2H-gold; DFT (PBEsol); mean density of states in a window of roughly ±0.2 eV centred on EF: 0.298 states/eV per atom; ⟨vF⟩: 12.89 10⁵ m/s
CdMg3STe3 in R3m; HSE06 hybrid DFT; ΔHf: -1.0 eV atom⁻¹
CsKCd2SPo2 in Cm, +1.2% biaxial strain in the (001) plane; r2SCAN meta-GGA; lowest q = 0 optical phonon frequency ν_opt (minus sign if imaginary): 40.09 cm⁻¹
SrCa2Sb2 in P-3m1; DFT (PBEsol) (remark: without LO-TO splitting); highest optical phonon frequency at Γ: 191 cm⁻¹